MACE-MPA-0 (machine-learned potential) gives the (11-20) facet of ZrTaCN in No. 156 (t_film = 4.7 Å) an E_surf of 2.64 J/m2.
DFT (PBE) predicts that a substitutional C impurity at the N site in antiperovskite Mn3AlN (x_C = 25%) has a density of states within about 0.4 eV of the Fermi energy of 0.738 states/eV per atom, a DOS spin polarization near E_F of -22.63 %, a total spin magnetic moment of the cell of 11.48 μ_B and a highest spin moment of any atom of 0.987 μ_B.
PBEsol+D3(BJ) predicts that a sheet of tetragonal BiOCl in P4/nmm (3 layers) has a VBM depth below vacuum of 7.48 eV.
PET-OMAD-S (machine-learned potential) predicts that W2CO in No. 156 has a mean atomic volume of 11.8 Å³/atom.
BLYP gives the (0 1 0) facet of ordered Sc0.5Al0.5N in No. 12 (t_film = 6.0 Å) a VBM depth below vacuum of 3.41 eV.
DFT (PBE) predicts that the (11-20) facet of ZnSiN2 in No. 160 (t_film = 9.3 Å) has an E_surf of 0.92 J/m2.
EAM (force field) gives NiAg3Cu4 in No. 8 a mean atomic volume of 14.1 Å³/atom.
PW91 predicts that a two-dimensional crystal of ordered InSe0.5S0.5 in No. 186 (2-layer stack) (remark: doubtful) has an electron affinity χ of 4.62 eV.
PBEsol+D3 gives the (001) surface of rutile SnO2 in P42/mnm (8.0 Å film) (remark: doubtful: it includes the strain energy of another functional's geometry) an E_surf of 2.28 J/m2.
DFT (PBE) predicts that the (11-20) facet of CaGaAl2As in No. 156 (t_film = 6.3 Å) has an avg. NN distance r_NN of 2.683 angstrom, a film thickness (nucleus to nucleus) of 5.079 angstrom and a shortest interatomic distance of 2.548 angstrom.
DFT (PBEsol) predicts that the (11-20) facet of NiCuAl in No. 156 (t_film = 4.0 Å) has an E_surf of 1.83 J/m2.
DFT-LDA gives ordered Mg0.5Cd0.25Zn0.25O in No. 156 (remark: doubtful) an average electronic part of the relative permittivity of 4.202.